Simulation summary

rutile SnO2 in P42/mnm, Zn on Sn's site next to Zn on Sn's site, charge -3, spin 1/2, about Cs symmetry, nucleus: Sn with 6 O at 2.00 to 2.08 Å, 4.66 Å from the atom with the most spin by DD-PBE0 on HSE06 geometries => net spin within the atom's Voronoi cell -0.001 electrons
monoclinic HfO2 in P21/c, N on O's site next to Ti on Hf's site, charge +2, spin 1/2, on the O site with 3 Hf at a mean 2.08 Å, about C1 symmetry, nucleus: Hf with 6 O at 2.04 to 2.23 Å and 1 N at 2.34 Å, 2.34 Å from the atom with the most spin by PBEsol on HSE06 geometries => net spin within the atom's Voronoi cell -0.002 electrons
4H-SiC in P63mc, F on C's site next to vanadium (V, which isn't a vacancy) on Si's site, 4H polytype, charge +2, spin 1, on the hexagonal site of C and the quasi-cubic site of Si, about C1 symmetry, nucleus: Si with 4 C at 1.87 to 1.90 Å, 3.14 Å from the atom with the most spin, mean of 2 alike by r2SCAN on HSE06 geometries => net spin within the atom's Voronoi cell 0.012 electrons
zinc blende gallium phosphide in F-43m, complex of a H interstitial and Zn substituting for Ga, charge -1, spin 1/2, about Cs symmetry, nucleus: Ga with 4 P at 2.37 to 2.58 Å, with the most spin by PBEsol on HSE06 geometries (remark: this charge is never the stable one) => net spin within the atom's Voronoi cell 0.225 electrons
ordered Hf0.5Zr0.5O2 in Pc, complex of a H interstitial and La substituting for Zr, polar orthorhombic phase, Hf and Zr in alternate (001) planes, charge -1, spin 1/2, about C1 symmetry, nucleus: Zr with 7 O at 2.12 to 2.38 Å and 1 H at 2.43 Å, with the most spin by PBEsol on HSE06 geometries (remark: this charge is never the stable one) => net spin within the atom's Voronoi cell 0.334 electrons
ZB gallium arsenide, complex of a Ga vacancy and Sn substituting for Ga, charge -1, spin 1/2, about C1 symmetry, nucleus: As with 4 Ga at 2.45 to 2.48 Å, 4.07 Å from the atom with the most spin, the lower in isotropic coupling's size of 2 such by HSE (remark: probably depends on the cell's size; sensitive to the k-mesh) => net spin within the atom's Voronoi cell 0.038 electrons, net s-electron spin within the atom's projector augmented-wave sphere 0.001 electrons, p-orbital spin population in the atom's PAW sphere 0.022 electrons
zinc-blende InP in F-43m, Si on In's site next to a vacancy of P, charge +1, spin 1/2, about Cs symmetry, nucleus: P with 4 In at 2.55 to 2.57 Å, 6.28 Å from the atom with the most spin, mean of 2 alike by DD-PBE0 on HSE06 geometries => net spin within the atom's Voronoi cell 0.019 electrons
silicon-I, complex of a H interstitial and Ag on a lattice site, charge 0, spin 1, about C3v symmetry, nucleus: Si with 1 H at 1.49 Å and 3 Si at 2.33 Å, 4.29 Å from the atom with the most spin by r2SCAN on HSE06 geometries (remark: not fully relaxed) => net spin within the atom's Voronoi cell 0.006 electrons
hexagonal lanthanum oxide in P-3m1, complex of an O self-interstitial and Al substituting for La, charge +1, spin 1/2, about C1 symmetry, nucleus: La with 7 O at 2.34 to 2.82 Å, 5.02 Å from the atom with the most spin by r2SCAN on HSE06 geometries => net spin within the atom's Voronoi cell 0.002 electrons
β-Si3N4 in P63/m, Se on N's site, charge +2, spin 1/2, on the N site with 3 Si at a mean 1.73 Å, about C3h symmetry, nucleus: Si with 3 N at 1.68 to 1.69 Å and 1 Se at 2.25 Å, 2.25 Å from the atom with the most spin, mean of 3 alike by DD-PBE0 on HSE06 geometries => net spin within the atom's Voronoi cell 0.001 electrons
monoclinic zirconia in P21/c, complex of a H interstitial and Nb substituting for Zr, charge +1, spin 1/2, about C1 symmetry, nucleus: Nb with 7 O at 2.05 to 2.21 Å and 1 H at 2.34 Å, part of the defect and with the most spin by r2SCAN on HSE06 geometries => net spin within the atom's Voronoi cell 0.728 electrons
bixbyite yttrium oxide, complex of Si substituting for Y and Ge substituting for Y, charge +1, spin 1/2, on the Y site with 6 O at a mean 2.28 Å and the Y site with 6 O at a mean 2.28 Å, about C1 symmetry, nucleus: Si with 4 O at 1.66 to 1.69 Å, part of the defect, 3.97 Å from the atom with the most spin by r2SCAN on HSE06 geometries (remark: this charge is never the stable one) => net spin within the atom's Voronoi cell 0.001 electrons
germanium-I, Ag on a lattice site, at the measured lattice, charge -2, spin 1/2, about Cs symmetry, nucleus: Ge with 4 Ge at 2.44 to 2.46 Å, 2.44 Å from the atom with the most spin, mean of 2 alike by PBEsol on HSE06 geometries (remark: probably depends on the cell's size; sensitive to the k-mesh) => net spin within the atom's Voronoi cell 0.028 electrons
wurtzite aluminum nitride in P63mc, complex of Zr substituting for Al and Y substituting for Al, charge 0, spin 1/2, about Cs symmetry, nucleus: Y with 5 N at 2.16 to 2.93 Å, part of the defect, 3.15 Å from the atom with the most spin by r2SCAN on HSE06 geometries => net spin within the atom's Voronoi cell 0.101 electrons
diamond (carbon), Mn on a lattice site, charge +1, spin 1, about C3v symmetry, nucleus: C with 4 C at 1.54 Å, 3.56 Å from the atom with the most spin, mean of 6 alike by r2SCAN on HSE06 geometries => net spin within the atom's Voronoi cell 0.000 electrons
alpha-quartz SiO2 in P3221, Sn on Si's site next to interstitial Cu, charge +2, spin 1/2, about C1 symmetry, nucleus: Sn with 4 O at 1.86 to 2.00 Å, part of the defect, 2.98 Å from the atom with the most spin by PBEsol on HSE06 geometries => net spin within the atom's Voronoi cell 0.001 electrons
HfSiO4 in I41/amd, N on O's site next to Y on Hf's site, charge 0, spin 1, about Cs symmetry, nucleus: Hf with 7 O at 2.04 to 2.30 Å and 1 N at 2.23 Å, 2.23 Å from the atom with the most spin by DD-PBE0 on HSE06 geometries => net spin within the atom's Voronoi cell -0.017 electrons